With MACE-MPA-0 (machine-learned potential), we obtain for MgNi2P2 (space group I4/mmm) a shear modulus (VRH average) of 30.20 GPa, a modulus of elasticity (Hill average) of 84.01 GPa, an elastic stiffness coefficient c11 of 208.0 GPa, an elastic stiffness coefficient c12 of 68.67 GPa, an elastic stiffness coefficient c13 of 101.1 GPa and an elastic stiffness coefficient c33 of 197.3 GPa.

With PET-OMat-S (machine-learned potential), we obtain for Cs₄Co₂Se₃SF₂ (space group Cm, monoclinic) a shear modulus (VRH average) of 21.01 GPa, a modulus of elasticity (Hill average) of 53.83 GPa, a max. Γ phonon freq. (computed cell) of 279.7 cm⁻¹, an alloy formation enthalpy from the P3̄m1 parent compounds Cs₂CoS₂F and Cs₂CoSe₂F of 2.807 meV per atom, a νH of 0.281 and a polycrystalline longitudinal sound velocity of 3.578 km/s.

With rVV10, we obtain for ZrPt₄S₅Se₅ (space group Cm, monoclinic) a shear modulus (VRH average) of 24.24 GPa, a modulus of elasticity (Hill average) of 61.39 GPa and a νH of 0.266.

Calculations on BeHg₄Te₅ (space group I4̄, tetragonal) with SevenNet-l3i5 (machine-learned potential) yield a shear modulus (VRH average) of 13.54 GPa, a modulus of elasticity (Hill average) of 36.26 GPa, an elastic stiffness coefficient c11 of 52.58 GPa, an elastic stiffness coefficient c12 of 28.16 GPa, an elastic stiffness coefficient c13 of 32.34 GPa and an elastic stiffness coefficient c33 of 48.34 GPa.

With PET-OMAD-S (machine-learned potential), we obtain for La₂YGa₃N₆ (space group C2, monoclinic) a shear modulus (VRH average) of 49.84 GPa, a modulus of elasticity (Hill average) of 133.0 GPa, a max. Γ phonon freq. (computed cell) of 727.1 cm⁻¹, an alloy formation enthalpy from the P3121 parent compounds LaGaN₂ and YGaN₂ of -0.672 meV per atom, a νH of 0.335 and a polycrystalline longitudinal sound velocity of 5.645 km/s.

With PET-OMAD-S (machine-learned potential), we obtain for Ba₂Sr₂Ca₃ (space group P1̄, triclinic) a shear modulus (VRH average) of 7.37 GPa, a modulus of elasticity (Hill average) of 18.36 GPa, a νH of 0.245, a polycrystalline longitudinal sound velocity of 2.776 km/s, a vt (polycrystal) of 1.613 km/s and an elastic Debye temperature θD of 146.9 K.

With PET-OMAD-S (machine-learned potential), we obtain for Ag₃Cu₇ (space group R3̄m, rhombohedral) a shear modulus (VRH average) of 44.86 GPa, a modulus of elasticity (Hill average) of 121.5 GPa, an elastic stiffness coefficient c11 of 220.9 GPa, an elastic stiffness coefficient c12 of 114.3 GPa, an elastic stiffness coefficient c13 of 89.55 GPa and an elastic stiffness coefficient c33 of 224.8 GPa.

Calculations on Cs₂SnHg₂Te₄ (space group C2/m, monoclinic) with SevenNet-0 (machine-learned potential) yield a shear modulus (VRH average) of 6.37 GPa, a modulus of elasticity (Hill average) of 16.76 GPa, a νH of 0.315, a polycrystalline longitudinal sound velocity of 1.978 km/s, a vt (polycrystal) of 1.029 km/s and an elastic Debye temperature θD of 100.5 K.

Calculations on Fe15GaGe4 (space group P4/mmm) with SevenNet-l3i5 (machine-learned potential) yield a shear modulus (VRH average) of 44.84 GPa, a modulus of elasticity (Hill average) of 123.6 GPa, an elastic stiffness coefficient c11 of 206.1 GPa, an elastic stiffness coefficient c12 of 151.9 GPa, an elastic stiffness coefficient c13 of 150.4 GPa and an elastic stiffness coefficient c33 of 201.7 GPa.

With PET-OMat-S (machine-learned potential), we obtain for NbW4AlN6 (space group P3m1) a shear modulus (VRH average) of 68.53 GPa, a modulus of elasticity (Hill average) of 189.1 GPa, an elastic stiffness coefficient c11 of 324.2 GPa, an elastic stiffness coefficient c12 of 197.9 GPa, an elastic stiffness coefficient c13 of 204.3 GPa and an elastic stiffness coefficient c33 of 564.4 GPa.

With PET-OMat-S (machine-learned potential), we obtain for Ca6SeTe5 (space group C2/m) a shear modulus (VRH average) of 24.53 GPa, a modulus of elasticity (Hill average) of 60.64 GPa, a νH of 0.236, a polycrystalline longitudinal sound velocity of 4.122 km/s, a vt (polycrystal) of 2.423 km/s and an elastic Debye temperature θD of 252.6 K.

Calculations on HgP₂ (space group P6₃/mmc, hexagonal) with PBEsol yield a shear modulus (VRH average) of 17.91 GPa, a modulus of elasticity (Hill average) of 45.00 GPa, an elastic stiffness coefficient c11 of 114.7 GPa, an elastic stiffness coefficient c12 of 24.14 GPa and an elastic stiffness coefficient c13 of 13.01 GPa.

Calculations on Al2NP (space group R3m) with PBEsol yield a shear modulus (VRH average) of 53.48 GPa, a modulus of elasticity (Hill average) of 138.7 GPa, an elastic stiffness coefficient c11 of 181.4 GPa, an elastic stiffness coefficient c12 of 66.23 GPa, an elastic stiffness coefficient c13 of 68.76 GPa and an elastic stiffness coefficient c33 of 270.4 GPa.

With r2SCAN, we obtain for SrCaY₄O₈ (space group Amm2, orthorhombic) a shear modulus (VRH average) of 54.10 GPa, a modulus of elasticity (Hill average) of 142.4 GPa, an alloy formation enthalpy from the Cmcm parent compounds SrY₂O₄ and CaY₂O₄ of 1.522 meV per atom, a νH of 0.317, a polycrystalline longitudinal sound velocity of 6.349 km/s and a vt (polycrystal) of 3.290 km/s.

Calculations on Ca₃PdNi (space group P2₁/m, monoclinic) with PET-OMat-S (machine-learned potential) yield a shear modulus (VRH average) of 14.07 GPa, a modulus of elasticity (Hill average) of 37.52 GPa, a νH of 0.333, a polycrystalline longitudinal sound velocity of 3.875 km/s, a vt (polycrystal) of 1.939 km/s and an elastic Debye temperature θD of 220.6 K.

Calculations on TlGaO₂ (space group Ima2, orthorhombic) with MACE-MPA-0 (machine-learned potential) yield a shear modulus (VRH average) of 18.61 GPa, a modulus of elasticity (Hill average) of 50.85 GPa, a νH of 0.366, a polycrystalline longitudinal sound velocity of 3.393 km/s, a vt (polycrystal) of 1.560 km/s and an elastic Debye temperature θD of 205.1 K.

Calculations on ZrIrSb (space group P4̄2m, tetragonal) with PET-OMat-S (machine-learned potential) yield a shear modulus (VRH average) of 60.98 GPa, a modulus of elasticity (Hill average) of 159.4 GPa, an elastic stiffness coefficient c11 of 222.8 GPa, an elastic stiffness coefficient c12 of 90.77 GPa, an elastic stiffness coefficient c13 of 96.46 GPa and an elastic stiffness coefficient c33 of 224.3 GPa.

Calculations on Rb3TiCl6 (space group R-3) with PBEsol yield a shear modulus (VRH average) of 4.02 GPa, a modulus of elasticity (Hill average) of 11.14 GPa, an elastic stiffness coefficient c11 of 29.10 GPa, an elastic stiffness coefficient c12 of 15.34 GPa, an elastic stiffness coefficient c13 of 10.05 GPa and an elastic stiffness coefficient c33 of 20.34 GPa.

Calculations on Cr₂CoGe (space group F4̄3m, cubic) with MACE-MPA-0 (machine-learned potential) yield a shear modulus (VRH average) of 65.49 GPa, a modulus of elasticity (Hill average) of 176.0 GPa, an elastic stiffness coefficient c11 of 236.9 GPa, an elastic stiffness coefficient c12 of 162.5 GPa, an elastic stiffness coefficient c44 of 95.65 GPa and a νH of 0.343.

Calculations on CoIr₂Ni₃GeSi₅ (space group Pmm2, orthorhombic) with MACE-MPA-0 (machine-learned potential) yield a shear modulus (VRH average) of 63.19 GPa, a modulus of elasticity (Hill average) of 168.8 GPa, a max. Γ phonon freq. (computed cell) of 341.8 cm⁻¹, a νH of 0.335, a polycrystalline longitudinal sound velocity of 5.269 km/s and a vt (polycrystal) of 2.623 km/s.

Calculations on HfRuCoAl (space group Imm2, orthorhombic) with PET-OMat-S (machine-learned potential) yield a shear modulus (VRH average) of 93.78 GPa, a modulus of elasticity (Hill average) of 240.8 GPa, a νH of 0.284, a polycrystalline longitudinal sound velocity of 5.448 km/s, a vt (polycrystal) of 2.994 km/s and an elastic Debye temperature θD of 407.5 K.

Calculations on Ga₂PAs (space group P4/mmm, tetragonal) with GFN1-xTB (tight binding) yield a shear modulus (VRH average) of 28.77 GPa, a modulus of elasticity (Hill average) of 76.37 GPa, an elastic stiffness coefficient c11 of 107.2 GPa, an elastic stiffness coefficient c12 of 60.45 GPa, an elastic stiffness coefficient c13 of 49.31 GPa and an elastic stiffness coefficient c33 of 130.7 GPa.

With PET-MAD-S 1.6 (machine-learned potential), we obtain for HfTi₂Ir₂PdZnIn₂ (space group Amm2, orthorhombic) a shear modulus (VRH average) of 61.95 GPa, a modulus of elasticity (Hill average) of 161.4 GPa, a max. Γ phonon freq. (computed cell) of 267.2 cm⁻¹, an alloy formation enthalpy from the Amm2 parent compounds Ti₃Ir₂PdZnIn₂ and Hf₃Ir₂PdZnIn₂ of 10.26 meV per atom, a νH of 0.303 and a polycrystalline longitudinal sound velocity of 4.369 km/s.

With MACE-MPA-0 (machine-learned potential), we obtain for Fe₁₂Pd₃Pt (space group Im3̄m, cubic) a shear modulus (VRH average) of 41.26 GPa, a modulus of elasticity (Hill average) of 113.2 GPa, a max. Γ phonon freq. (computed cell) of 198.3 cm⁻¹, an alloy formation enthalpy from the Pm3̄m parent compounds Fe₃Pt and Fe₃Pd of 1.206 meV per atom and a νH of 0.371.

With SevenNet-0 (machine-learned potential), we obtain for Nb₇Rh₆ (space group R3̄m, rhombohedral) a shear modulus (VRH average) of 34.06 GPa, a modulus of elasticity (Hill average) of 96.70 GPa, an elastic stiffness coefficient c11 of 242.6 GPa, an elastic stiffness coefficient c12 of 160.1 GPa, an elastic stiffness coefficient c13 of 180.3 GPa and an elastic stiffness coefficient c33 of 304.1 GPa.

With SevenNet-0 (machine-learned potential), we obtain for NaReF₆ (space group Fm3̄m, cubic) a shear modulus (VRH average) of 9.19 GPa, a modulus of elasticity (Hill average) of 24.64 GPa, an elastic stiffness coefficient c11 of 49.61 GPa, an elastic stiffness coefficient c12 of 13.95 GPa, an elastic stiffness coefficient c44 of 5.69 GPa and a νH of 0.341.

Calculations on Cs₂YbBr₃Cl (space group Immm, orthorhombic) with PBEsol yield a shear modulus (VRH average) of 8.30 GPa, a modulus of elasticity (Hill average) of 21.72 GPa, a max. Γ phonon freq. (computed cell) of 241.2 cm⁻¹, an alloy formation enthalpy from the I4/mmm parent compounds Cs₂YbCl₄ and Cs₂YbBr₄ of -10.88 meV per atom, a νH of 0.308 and a polycrystalline longitudinal sound velocity of 2.570 km/s.

With PET-MAD-S 1.6 (machine-learned potential), we obtain for PbSn5Se5S (space group Cm) a shear modulus (VRH average) of 16.85 GPa, a modulus of elasticity (Hill average) of 42.69 GPa, a max. Γ phonon freq. (computed cell) of 177.6 cm⁻¹, a νH of 0.267, a polycrystalline longitudinal sound velocity of 2.951 km/s and a vt (polycrystal) of 1.665 km/s.

With SevenNet-l3i5 (machine-learned potential), we obtain for W₃PN₂ (space group P6̄2c, hexagonal) a shear modulus (VRH average) of 116.6 GPa, a modulus of elasticity (Hill average) of 314.8 GPa, a max. Γ phonon freq. (computed cell) of 473.2 cm⁻¹, a νH of 0.350, a polycrystalline longitudinal sound velocity of 5.907 km/s and a vt (polycrystal) of 2.835 km/s.

Calculations on LaScRu₂O₆ (space group R3, rhombohedral) with MACE-MPA-0 (machine-learned potential) yield a shear modulus (VRH average) of 44.70 GPa, a modulus of elasticity (Hill average) of 121.9 GPa, an elastic stiffness coefficient c11 of 202.5 GPa, an elastic stiffness coefficient c12 of 123.0 GPa, an elastic stiffness coefficient c13 of 120.6 GPa and an elastic stiffness coefficient c33 of 204.7 GPa.

With r2SCAN, we obtain for Rb₃K₂CuAsP (space group R3m, rhombohedral) a shear modulus (VRH average) of 9.29 GPa, a modulus of elasticity (Hill average) of 24.10 GPa, an alloy formation enthalpy from the R3̄m parent compounds Rb₃K₂CuP₂ and Rb₃K₂CuAs₂ of -0.155 meV per atom, a νH of 0.298, a polycrystalline longitudinal sound velocity of 3.130 km/s and a vt (polycrystal) of 1.679 km/s.

Calculations on RbKAg₂Cl₆ (space group P1̄, triclinic) with PBEsol yield a shear modulus (VRH average) of 5.73 GPa, a modulus of elasticity (Hill average) of 15.09 GPa, an alloy formation enthalpy from the C2/c parent compounds KAgCl₃ and RbAgCl₃ of -0.205 meV per atom, a νH of 0.317, a polycrystalline longitudinal sound velocity of 2.589 km/s and a vt (polycrystal) of 1.340 km/s.